DFT results

| compound | space group | method | remark | theoretical smallest vertical gap minus fundamental gap at the TASK level [eV] |
|---|---|---|---|---|
| orthorhombic GaCl₂F | Immm | TASK | - | 0.01 |
| jadeite (AlNaSi₂O₆) | - | TASK | - | 0.00 |
| InGa4N5 | I-4 | TASK | - | 0.00 |
| orthorhombic SiBCP | Pmm2 | TASK | - | 0.10 |
| AlNb3O6 | P6322 | TASK | - | 0.11 |
| CaNd2Ga2O7 | Cc | TASK | 4f levels left out | 0.00 |
| tetragonal TiAlAcSrO₆ | P4₂/mmc | TASK | - | 0.00 |
| monoclinic AlCoO₃ | C2/m | TASK | - | 0.18 |
| SiB4CP4 | Cm | TASK | - | 0.33 |
| SrLa2Ga2O7 | I4/mmm | TASK | - | 0.27 |
| monoclinic Th₂Ag₃NaO₆ | C2/m | TASK | - | 0.04 |
| rhombohedral MoLaBaLiO₆ | R3 | TASK | - | 0.03 |